DFT results

Within DFT (r2SCAN), an O-vacancy defect close to the Al2O3 (amorphous)/ZnO(11-20) heterointerface (0.6 Å into the ZnO from interface 2, at a site bonded to 1 Al + 3 Zn) (remark: one site in one model; one charge is only metastable; the same calculation in HSE06 missed its lab check) is found to have a transition level above valence band of ZnO (+2/+1) of 1.71 eV, a transition level above valence band of ZnO (+2/0) of 1.51 eV and a transition level above valence band of ZnO (+1/0) of 1.31 eV.